Simulation summary

## Pb2SnS2Se (space group P3m1), (11-20) surface, 4.3 Å film
SevenNet-0 (machine-learned potential) results
E$_{surf}$: 0.12 J m⁻²

## tetragonal Al$_2$AsP (space group P4/mmm, No. 123)
DFT-PBE results
mixing energy relative to AlAs and AlP in the Fm-3m structure: 20.81 meV/atom

## cubic Ni$_2$Si (dinickel silicide) (space group Fm-3m, No. 225), neutral silicon self-interstitial (Si$_\text{i}$), Ni-rich case, periodic cell with 24 atoms
DFT-PBE results
ΔE$_f$: 1.14 eV

## monoclinic SnGe$_3$ (space group Cm, No. 8)
DFT (LDA) results
volume: 24.6 Å³ per atom

## MnP-type platinum monosilicide(010) slab, d$_{slab}$ = 7.3 Å
DFT-PBE results
electron work function: 4.87 eV
lab value: PtSi (Pnma): work function 4.97 eV

## rhombohedral Al$_2$InScS$_6$ (space group R3, No. 146), mercury dopant on an aluminum site (Hg$_\text{Al}$) (site 2 of 2), dopant: Hg, 12.5%
DFT-r2SCAN results
calculated widest band gap in the vicinity of the Fermi level: 1.991 eV
calculated gap between the highest occupied and lowest unoccupied levels: 0.000 eV

## trigonal MoTaCN(11-20) slab (space group P3m1, No. 156), d$_{slab}$ = 4.4 Å
DFT-PBE results
average nearest-neighbor distance: 2.102 Å
slab thickness between the outermost nuclei: 2.832 Å
shortest interatomic contact: 2.080 Å

## Zn2Sn2As3P (space group C2)
MACE-MPA-0+D3(BJ) (machine-learned potential) results
speed of sound (shear waves, polycrystal): 2.280 km/s
θ$_D$^el: 262.0 K

## NiPt (space group R-3m), (11-20) surface, 8.0 Å film
SevenNet-0 (machine-learned potential) results
E$_{surf}$: 1.99 J m⁻²

## Bi$_5$SbTe$_3$Se$_6$, two-dimensional crystal
PBEsol+D3 results
remark: doubtful
ionization potential: 5.43 eV

## cubic aluminium antimonide(110) slab, d$_{slab}$ = 6.6 Å
SevenNet-0 (machine-learned potential) results
E$_{surf}$: 0.42 J m⁻²

## tetragonal AlScN$_2$(110) slab (space group P4/mmm, No. 123), d$_{slab}$ = 6.5 Å
DFT-PBE results
EA: 2.43 eV

## cubic gallium monoarsenide(110) slab, d$_{slab}$ = 18.4 Å
DFT-PBE results
ionization potential: 4.88 eV
lab value: ionisation energy 5.5 eV (zinc blende, single crystal, (110) face, cleaved in UHV)

## tetragonal ZnMg$_3$O$_4$(110) slab (space group P4/mmm, No. 123), d$_{slab}$ = 10.7 Å
PET-OMAD-S+D3(BJ) (machine-learned potential) results
E$_{surf}$: 1.38 J m⁻²

## Ge$_4$Te$_3$SSe$_4$, two-dimensional crystal
DFT-PBEsol results
remark: doubtful: it includes the strain energy of another functional's geometry
mixing energy relative to isostructural GeSSe and GeTeSe sheets: 5.019 meV/atom

## ZnSiN2 (space group R3m), (11-20) surface, 9.3 Å film
PW91 results
ionization potential: 5.30 eV